{"compound": "amorphous Si3N4 with 4.3×10¹⁴ cm⁻² NH2 and 4.3×10¹⁴ cm⁻² NH", "system": "reaction [C5H7O2]* + HfCp(OMe)3 → OMe* + [C5H7O2]Hf(C5H5)(OMe)2 (HfCp(OMe)3 = (cyclopentadienyl)trimethoxohafnium) at a full inhibitor layer of acetylacetone (enol) (bound by Hacac + NH2* → C5H7O2* + NH3; 3.4 per nm²), 1.16 nm² supercell, gas pressure 10 Pa", "method": "transition-state theory on ωB97M-V//r2SCAN+rVV10", "remark": "not checked against measurements; from a constrained structure, not a true saddle; its edge-sharing tetrahedra may be unusually reactive; one patch of a glass that a learned potential made; the final products' energy is unknown; the slab has a lower form; with estimated vibrations", "lg(r_net / s⁻¹) per site, competing pathways excluded, T = 150 °C": -45.8, "lg(r_net / s⁻¹) per site, competing pathways excluded, T = 250 °C": -38.1, "lg(r_net / s⁻¹) per site, competing pathways excluded, T = 350 °C": -32.9}
{"compound": "amorphous HfO2 with 6.7 OH per 100 Å² of surface", "system": "reaction O-H* + HfCp2Me2 → O-Hf(C5H5)2Me* + CH4 (HfCp2Me2 = bis(cyclopentadienyl)dimethylhafnium) at a full inhibitor layer of (dimethylamino)trimethylsilane (bound by SiMe3(NMe2) + H* → SiC3H9* + C2H7N; 2.5 per nm²), less one molecule per cell,, 1.19 nm² supercell, gas pressure 10 Pa", "method": "transition-state theory on HSE06-D3(BJ)//r2SCAN+rVV10", "remark": "not checked against measurements; one patch of a glass that a learned potential made; with estimated vibrations", "lg(r_net / s⁻¹) per site, competing pathways excluded, T = 150 °C": -3.0, "lg(r_net / s⁻¹) per site, competing pathways excluded, T = 250 °C": -2.6, "lg(r_net / s⁻¹) per site, competing pathways excluded, T = 350 °C": -2.6}
{"compound": "bare Pt(111)", "system": "reaction HfCl4 → HfCl3* + Cl* at a full inhibitor layer of bis(dimethylamino)dimethylsilane (bound by SiMe2(NMe2)2 → SiC6H17N2* + ½ H2; 1.2 per nm²), 1.67 nm² cell, gas at 10 Pa", "method": "transition-state theory on rev-vdW-DF2//r2SCAN+rVV10", "remark": "not checked against measurements; the product can fall back, so it assumes a further step that takes 1 s; with estimated vibrations", "lg(r_net / s⁻¹) per site, competing pathways excluded, T = 150 °C": -3.4, "lg(r_net / s⁻¹) per site, competing pathways excluded, T = 250 °C": -2.6, "lg(r_net / s⁻¹) per site, competing pathways excluded, T = 350 °C": -2.0}
{"compound": "bare Ru(0001)", "system": "reaction Ru(dmbd)(CO)3 → Ru(dmbd)(CO)3* (between the inhibitors; Ru(dmbd)(CO)3 = tricarbonyl(2,3-dimethylbutadiene)ruthenium) at a full inhibitor layer of butanal (bound by butanal → C4H7O* + ½ H2; 3.8 per nm²), less one molecule per cell,, 1.57 nm² cell, gas at 10 Pa", "method": "transition-state theory on r2SCAN+rVV10", "remark": "not checked against measurements; from a constrained structure, not a true saddle; the inhibitors move aside, over an unknown barrier; the top may be a constrained point on the way into the layer; with estimated vibrations", "lg(r_net / s⁻¹) per site, competing pathways excluded, T = 150 °C": -4.3, "lg(r_net / s⁻¹) per site, competing pathways excluded, T = 250 °C": -3.9, "lg(r_net / s⁻¹) per site, competing pathways excluded, T = 350 °C": -3.7}
{"compound": "amorphous TiO2 with 4.1 OH per nm²", "system": "reaction BuSH → SBu* + H* (by S-H scission; BuSH = butanethiol), 1.46 nm² cell, gas at 10 Pa", "method": "transition-state theory on ωB97M-V//r2SCAN+rVV10", "remark": "r2SCAN+rVV10 missed its lab check on sticking probabilities; one patch of a glass that a learned potential made; the product can fall back, so it assumes a further step that takes 1 s; the product is barely a minimum; with estimated vibrations", "lg(r_net / s⁻¹) per site, competing pathways excluded, T = 150 °C": -7.4, "lg(r_net / s⁻¹) per site, competing pathways excluded, T = 250 °C": -8.8, "lg(r_net / s⁻¹) per site, competing pathways excluded, T = 350 °C": -9.8, "lg(r_net / s⁻¹) per site, competing pathways excluded, T = 450 °C": -10.5}
{"compound": "amorphous SiO2 with 4.1 OH per 100 Å² of surface", "system": "reaction [C6H4N3]* + MoCl5 → Cl* + [C6H4N3]MoCl4 at a full inhibitor layer of benzotriazole (bound by benzotriazole + OH* → C6H4N3* + H2O; 2.1 per nm²), 1.45 nm² supercell, gas pressure 10 Pa", "method": "transition-state theory on r2SCAN+rVV10", "remark": "not checked against measurements; from a constrained structure, not a true saddle; one patch of a glass that a learned potential made; the slab has a lower form; with estimated vibrations", "lg(r_net / s⁻¹) per site, competing pathways excluded, T = 250 °C": -10.9, "lg(r_net / s⁻¹) per site, competing pathways excluded, T = 400 °C": -8.7, "lg(r_net / s⁻¹) per site, competing pathways excluded, T = 550 °C": -7.2}
{"compound": "bare TiN(100) surface", "system": "reaction [C6H5S]* + Ru(EtCp)2 → EtCp* + [C6H5S]Ru(EtCp) (Ru(EtCp)2 = bis(ethylcyclopentadienyl)ruthenium) at a full inhibitor layer of benzenethiol (bound by PhSH → C6H5S* + ½ H2; 2.8 per nm²), less one molecule per cell,, 1.78 nm² supercell, gas pressure 10 Pa", "method": "transition-state theory on rev-vdW-DF2//r2SCAN+rVV10", "remark": "not checked against measurements; a lower path may exist; from a constrained structure, not a true saddle; its electronic state is in doubt; with estimated vibrations", "lg(r_net / s⁻¹) per site, competing pathways excluded, T = 150 °C": -30.6, "lg(r_net / s⁻¹) per site, competing pathways excluded, T = 250 °C": -24.2, "lg(r_net / s⁻¹) per site, competing pathways excluded, T = 350 °C": -19.8}
{"compound": "Si(100) (2×1) reconstructed surface with every dimer atom capped by one H", "system": "reaction Si-H* + Ru(EtCp)2 → Si-Ru(EtCp)* + EtCpH (Ru(EtCp)2 = bis(ethylcyclopentadienyl)ruthenium) at a full inhibitor layer of butylphosphonic acid (bound by BuPO3H2 + H* → PC4H10O3* + H2; 5.1 per nm²), 1.18 nm² supercell, gas pressure 10 Pa", "method": "transition-state theory on r2SCAN+rVV10", "remark": "not checked against measurements; a surface atom is drawn up, over an unknown barrier; from a constrained structure, not a true saddle; its electronic state is in doubt; other bonds change too; the final products' energy is unknown; with estimated vibrations", "lg(r_net / s⁻¹) per site, competing pathways excluded, T = 150 °C": -71.9, "lg(r_net / s⁻¹) per site, competing pathways excluded, T = 250 °C": -58.7, "lg(r_net / s⁻¹) per site, competing pathways excluded, T = 350 °C": -49.7}
{"compound": "bare Cu(111)", "system": "reaction Hf(NMe2)4 → C8H23HfN4* + H* (by C-H scission; Hf(NMe2)4 = tetrakis(dimethylamido)hafnium) at a full inhibitor layer of 1-hexyne (bound by BuCCH → C6H9* + ½ H2; 6.1 per nm²), 1.48 nm² cell, gas at 10 Pa", "method": "transition-state theory on optB88-vdW//r2SCAN+rVV10", "remark": "not checked against measurements; a surface atom is drawn up, over an unknown barrier; from a constrained structure, not a true saddle; the final products' energy is unknown; with estimated vibrations", "lg(r_net / s⁻¹) per site, competing pathways excluded, T = 150 °C": -54.1, "lg(r_net / s⁻¹) per site, competing pathways excluded, T = 250 °C": -44.8, "lg(r_net / s⁻¹) per site, competing pathways excluded, T = 350 °C": -38.5}
{"compound": "amorphous Al2O3 with 7.2 OH per 100 Å² of surface", "system": "reaction OH* + triazole → C2H2N3* + H2O (triazole = 1,2,4-triazole), 1.11 nm² supercell, gas pressure 10 Pa", "method": "transition-state theory on ωB97M-V//r2SCAN+rVV10", "remark": "r2SCAN+rVV10 missed its lab check on sticking probabilities; a lower path may exist; includes a surface proton's move; one patch of a glass that a learned potential made; other bonds change too; the slab has a lower form", "lg(r_net / s⁻¹) per site, competing pathways excluded, T = 150 °C": -1.3, "lg(r_net / s⁻¹) per site, competing pathways excluded, T = 250 °C": 1.8, "lg(r_net / s⁻¹) per site, competing pathways excluded, T = 350 °C": 2.0, "lg(r_net / s⁻¹) per site, competing pathways excluded, T = 450 °C": 1.6}
{"compound": "W(110) (clean surface)", "system": "reaction AlCl3 → AlCl2* + Cl* at a full inhibitor layer of butanethiol (bound by BuSH → C4H9* + S* + ½ H2; 2.7 per nm²), 1.48 nm² supercell, gas pressure 10 Pa", "method": "transition-state theory on rev-vdW-DF2//r2SCAN+rVV10", "remark": "not checked against measurements; an unconfirmed saddle; the inhibitors move aside, over an unknown barrier; the product can fall back, so it assumes a further step that takes 1 s; with estimated vibrations", "lg(r_net / s⁻¹) per site, competing pathways excluded, T = 150 °C": 0.5, "lg(r_net / s⁻¹) per site, competing pathways excluded, T = 250 °C": 0.4, "lg(r_net / s⁻¹) per site, competing pathways excluded, T = 350 °C": 0.2}
{"compound": "Mo(110), with half a layer of O in threefold hollows (2×1)", "system": "reaction H2 → H* + H* (with one H going to the surface's O), 1.12 nm² cell, gas at 10 Pa", "method": "transition-state theory on optB88-vdW//r2SCAN+rVV10", "remark": "r2SCAN+rVV10 missed its lab check on barriers; the product can fall back, so it assumes a further step that takes 1 s; with estimated vibrations", "lg(r_net / s⁻¹) per site, competing pathways excluded, T = 150 °C": -9.9, "lg(r_net / s⁻¹) per site, competing pathways excluded, T = 250 °C": -10.1, "lg(r_net / s⁻¹) per site, competing pathways excluded, T = 350 °C": -10.2, "lg(r_net / s⁻¹) per site, competing pathways excluded, T = 450 °C": -10.3}
{"compound": "Co(0001) (clean surface)", "system": "reaction CoCp2 → C10H9Co* + H* (by C-H scission; CoCp2 = bis(cyclopentadienyl)cobalt) at a full inhibitor layer of (dimethylamino)trimethylsilane (bound by SiMe3(NMe2) → SiC5H14N* + ½ H2; 2.0 per nm²), 1.47 nm² supercell, gas pressure 10 Pa", "method": "transition-state theory on optB88-vdW//r2SCAN+rVV10", "remark": "not checked against measurements; assumes that the H is carried off; its electronic state is in doubt; the inhibitors move aside, over an unknown barrier; with estimated vibrations", "lg(r_net / s⁻¹) per site, competing pathways excluded, T = 150 °C": 4.0, "lg(r_net / s⁻¹) per site, competing pathways excluded, T = 250 °C": 3.1, "lg(r_net / s⁻¹) per site, competing pathways excluded, T = 350 °C": 2.5}
{"compound": "amorphous Ta2O5 with 4.7 OH per nm²", "system": "reaction C4H12NOSi* + H2O → C4H13NOSi + OH* at a full inhibitor layer of bis(dimethylamino)dimethylsilane (bound by SiMe2(NMe2)2 + H* → SiC4H12N* + C2H7N; 3.1 per nm²), 1.27 nm² cell, gas at 10 Pa", "method": "transition-state theory on optB88-vdW//r2SCAN+rVV10", "remark": "r2SCAN+rVV10 missed its lab check on layers' densities and losses; a lower path may exist; one patch of a glass that a learned potential made; the loss may only thin the layer; the products lie above the transition state; the slab has a lower form", "lg(r_net / s⁻¹) per site, competing pathways excluded, T = 150 °C": -7.6, "lg(r_net / s⁻¹) per site, competing pathways excluded, T = 250 °C": -4.6, "lg(r_net / s⁻¹) per site, competing pathways excluded, T = 350 °C": -2.6, "lg(r_net / s⁻¹) per site, competing pathways excluded, T = 450 °C": -1.2}
{"compound": "amorphous WO3 with 4.1 OH per nm² (a model of tungsten's native oxide)", "system": "reaction O-[C5H13O2Si]* + Ru(EtCp)2 → O-Ru(EtCp)* + [C5H13O2Si]EtCp (Ru(EtCp)2 = bis(ethylcyclopentadienyl)ruthenium) at a full inhibitor layer of trimethoxy(propyl)silane (bound by Si(nPr)(OMe)3 + H* → SiC5H13O2* + CH4O; 2.0 per nm²), 1.46 nm² cell, gas at 10 Pa", "method": "transition-state theory on rev-vdW-DF2//r2SCAN+rVV10", "remark": "not checked against measurements; a structure isn't fully relaxed; from a constrained structure, not a true saddle; one patch of a glass that a learned potential made; the final products' energy is unknown; with estimated vibrations", "lg(r_net / s⁻¹) per site, competing pathways excluded, T = 150 °C": -63.5, "lg(r_net / s⁻¹) per site, competing pathways excluded, T = 250 °C": -51.6, "lg(r_net / s⁻¹) per site, competing pathways excluded, T = 350 °C": -43.5}
{"compound": "(3 NH2 + 1 NH3) per 4 top Al atoms on AlN(0001)", "system": "reaction Mo(CO)6 → Mo(CO)5* + CO, 1.00 nm² supercell, gas pressure 10 Pa", "method": "transition-state theory on HSE06-D3(BJ)//r2SCAN+rVV10", "remark": "r2SCAN+rVV10 missed its lab check on sticking probabilities; the polar slab has an unscreened field", "lg(r_net / s⁻¹) per site, competing pathways excluded, T = 150 °C": -11.0, "lg(r_net / s⁻¹) per site, competing pathways excluded, T = 250 °C": -8.8, "lg(r_net / s⁻¹) per site, competing pathways excluded, T = 350 °C": -7.3, "lg(r_net / s⁻¹) per site, competing pathways excluded, T = 450 °C": -6.2}
{"compound": "Cu2O(100) with bridging OH at an areal density of 5.6/nm², standing in for copper's native oxide", "system": "reaction MoOF4 → MoOF3* + F*, 1.43 nm² supercell, gas pressure 10 Pa", "method": "transition-state theory on HSE06-D3(BJ)//r2SCAN+rVV10", "remark": "r2SCAN+rVV10 missed its lab check on sticking probabilities; a lower path may exist; an electron probably moves on adsorption; the product can fall back, so it assumes a further step that takes 1 s; with estimated vibrations", "lg(r_net / s⁻¹) per site, competing pathways excluded, T = 150 °C": -8.7, "lg(r_net / s⁻¹) per site, competing pathways excluded, T = 250 °C": -7.1, "lg(r_net / s⁻¹) per site, competing pathways excluded, T = 350 °C": -7.5, "lg(r_net / s⁻¹) per site, competing pathways excluded, T = 450 °C": -8.3}